Computed values

When ordered Ga₀.₆In₀.₄Sb (space group Imm2, orthorhombic) is calculated with PET-MAD-S 1.6 (machine-learned potential), the min. optical phonon freq. at Γ (imag. as negative) is 41.55 1/cm.
When ScGaAl₂N₄ (space group Cm, monoclinic) (under 10 GPa) is calculated with SevenNet-l3i5 (machine-learned potential), the atomic volume is 11 Å^3/atom.
When FeTa₂O₆ (space group P4₂/mnm, tetragonal) (ferromagnetic configuration) is calculated with HSE06, the total magnetic moment per atom is 0.4 μB per atom.
We ran PBE on W₄Nb (space group I4/mmm, tetragonal) and found that its bulk resistivity × MFP, c direction is 13.86 10⁻¹⁶ Ω m².
We ran PET-OMat-S (machine-learned potential) on Sc4InAl2N7 (space group R3m) and found that its min. optical phonon freq. at Γ (imag. as negative) is 79.62 1/cm.
When PtPdSi₂ (space group P2₁/m, monoclinic) (uniaxially strained by -1.5% along [100]) is calculated with PBEsol, the atomic volume is 15 Å^3/atom.
We ran PBE on ordered In₀.₅Ga₀.₅As (space group P3m1, trigonal) (-1.5% biaxial strain parallel to (0001), zero out-of-plane strain) and found that its strain energy is 5.210 meV atom⁻¹ and its mean in-plane stress (negative in compression) is -2.087 GPa.
We ran PBE+D3(BJ) on 3R-WS₂ (under uniaxial strain of +1.6% in the [11-20] direction, other dimensions fixed) and found that its mean distance to the closest neighbouring atom is 2.406 Å, its shortest W–X distance (X in the first shell) is 2.405 Å and its largest W–ligand distance in the first coordination shell is 2.417 Å.
We ran PBEsol on Sb4SeS (space group Pc) and found that its computed VBM–CBM gap is 0.0 eV.
We ran r2SCAN on IrCo₃ (space group Pmm2, orthorhombic) and found that its average DOS within approximately ±0.2 eV of the Fermi level is 0.799 states/eV per atom, its mean magnitude of the group velocity on the Fermi surface is 3.439 10⁵ m/s, its DOS spin polarization near EF is -38.62 % and its largest local magnetic moment (spin contribution) is 2.042 Bohr magnetons.
We ran r2SCAN on TaVN₂ (space group Amm2, orthorhombic) ((001) plane strained biaxially by +0.8%) and found that its unit cell dimension a is 2.887 Å, its lattice parameter b is 5.576 Å, its unit cell dimension c is 9.832 Å, its crystallographic density Dx is 10.91 g/cm^3, its mean distance to the closest neighbouring atom is 2.116 Å and its shortest N–X distance (X in the first shell) is 2.098 Å.
When MnTe (space group Cmc2₁, orthorhombic) is calculated with HSE06, the computed VBM–CBM gap is 2.8 eV. Experimentally, MnTe (hexagonal, P63/mmc) has an optical gap of 1.25 eV (300 K, optical absorption and reflection).
When Pd₃AuSn₂ (space group P-3m1, trigonal) (uniaxially strained by -2% along [1-100]) is calculated with PBEsol, the computed VBM–CBM gap is 0.0 eV.
We ran PBE+D3(BJ) on ScNbP₂I₂ (space group Pm, monoclinic) and found that its ⟨dNN⟩ (I site, 3-fold coordination) is 2.974 Å.
We ran MACE-MPA-0 (machine-learned potential) on ScLuO3 (space group P-3m1) and found that its atomic volume is 12 Å^3/atom.
We ran PBEsol on RuNiBi2 (space group P-3m1) (+1.6% biaxial strain in the (0001) plane, other dimensions held) and found that its average DOS within approximately ±0.2 eV of the Fermi level is 0.785 states/eV per atom.